* AcScWO6 (P312): DFT-PBEsol average volume per atom 14.3 Å^3/atom
* NiNbP2 (P63/mmc): DFT (LDA) N(E) within ~0.2 eV of EF 0.398 states/eV per atom
* NbV3Ni2 (Fmm2): DFT-HSE06 enthalpy of formation 0.00 eV atom⁻¹
* Ni3Ag (C2/m): HSEsol N(E) within ~0.4 eV of EF 0.275 states/eV per atom, near-EF spin polarization -19.09 %, maximum spin magnetic moment on a single atom 1.067 μ_B
* MoHgInF6 (P312): mBEEF average volume per atom 22.0 Å^3/atom
* ScInS2 (R-3m): DFT-r2SCAN orientationally averaged effective hole mass (harmonic average) 0.292 m_e, energy relative to the R3m phase -7.69 meV atom⁻¹
* MgLaYAl (F-43m): DFT-PBEsol softest optical mode frequency at q = 0 (negative if unstable) 140.5 cm^-1, λe-ph 0.292, average distance an electron travels between collisions at 300 K 4.353 nm
* A15 Ti3Pt, biaxial ε∥ = -2%, (111) plane: DFT-HSE06 softest optical mode frequency at q = 0 (negative if unstable) 116.8 cm^-1
* IrGa (P63/mmc): DFT-r2SCAN crystallographic density Dx 13.86 g/cm3, average nearest-neighbor distance ⟨dNN⟩ 2.516 Å, a 3.803 Å, length of lattice vector c 5.009 Å, ⟨d⟩ from the Ga site to its 2 NNs 2.505 Å
* Pb2H2O2ClBr (P3m1): DFT-PBEsol average volume per atom 19.0 Å^3/atom
* InAl4SbAs4 (Imm2), under 6 GPa: r2SCAN+D4 softest optical mode frequency at q = 0 (negative if unstable) 37.30 cm^-1
* InAg2Sb (R-3m): WC enthalpy of formation 0.11 eV atom⁻¹
* AgCuGa2SeSTe2 (P1): BEEF-vdW enthalpy of formation -0.37 eV atom⁻¹
* BaFeO3 (Pm-3m), biaxial ε∥ = -0.75%, (001) plane: DFT-r2SCAN N(E) within ~0.2 eV of EF 0.133 states/eV per atom, near-EF spin polarization 65.66 %, maximum spin magnetic moment on a single atom 3.444 μ_B, strain energy Es 1.159 meV atom⁻¹, avg. in-plane stress (+ = tension) -1.925 GPa
* CsRb2Bi3Te2SSe3 (Cm): DFT-r2SCAN enthalpy of formation -0.83 eV atom⁻¹
* LaCo2Ga2B (P4/mmm), +2.25% shear strain between [100] and [001]: DFT-r2SCAN (remark: without LO-TO splitting) highest phonon wavenumber at q = 0 (without LO–TO splitting) 526 cm^-1